V2S3Te (P3m1), on the lattice of Mo2S3Te by optB88-vdW → density of states within about 0.2 eV of the Fermi level 0.639 states/eV per atom, spin polarisation near the Fermi level -40.01 %, largest spin moment on one atom 0.682 μB
ordered Hf0.75Ti0.25N (Pm-3m), ε_[111] = +1.2%, uniaxial by r2SCAN meta-GGA → density of states within about 0.2 eV of the Fermi level 0.357 states/eV per atom
Cu3CSe (Amm2), +1.6% uniaxial strain along [010], other dimensions held by DFT (PBE) → density of states within about 0.2 eV of the Fermi level 0.509 states/eV per atom, energy relative to the unstrained cell 1.432 meV/atom, uniaxial stress, positive in tension 2.135 GPa
Sr2ZrRuO6 (strontium zirconium ruthenium oxide) (C2/m), -2.4% [001] uniaxial strain, lateral dimensions fixed by WC → density of states within about 0.2 eV of the Fermi level 0.264 states/eV per atom, spin polarisation near the Fermi level -93.80 %, largest spin moment on one atom 1.310 μB
BaVSe3 (barium vanadium selenide) (P6_3/mmc), nonmagnetic calculation by DFT (PBE) → density of states within about 0.2 eV of the Fermi level 0.846 states/eV per atom
Pt3Al4 (C2/m) by LAK → density of states within about 0.2 eV of the Fermi level 0.352 states/eV per atom
TiNbMo2 intermetallic (C2/m), under +4.5% shear between [001] and [010] by DFT (PBEsol) → density of states within about 0.2 eV of the Fermi level 1.070 states/eV per atom, mean Fermi velocity 4.673 10⁵ m/s, energy relative to the unstrained cell 7.753 meV/atom, shear stress 3.429 GPa
HfMoN2 (hafnium molybdenum nitride) (P-6m2) by DFT (PBE) → density of states within about 0.2 eV of the Fermi level 0.634 states/eV per atom
HgIn intermetallic (R-3m), +2.4% biaxial (0001) strain at constant perpendicular cell length by DFT (PBEsol) → density of states within about 0.2 eV of the Fermi level 0.427 states/eV per atom, mean Fermi velocity 12.41 10⁵ m/s, mean in-plane stress, positive in tension 1.764 GPa
AuGaOTe (R3m), under 2 GPa pressure by DFT (PBE) → density of states within about 0.2 eV of the Fermi level 0.269 states/eV per atom
NbRu2Al intermetallic (Fm-3m), under 3 GPa pressure by DFT (PBEsol) → density of states within about 0.2 eV of the Fermi level 0.082 states/eV per atom, Drude plasma energy (mean over directions) 1.654 eV, resistivity times mean free path, ρλ (mean over directions) 78.75 10⁻¹⁶ Ω m²
TiAl (P-6m2) by r2SCAN meta-GGA → density of states within about 0.2 eV of the Fermi level 1.157 states/eV per atom, mean Fermi velocity 3.192 10⁵ m/s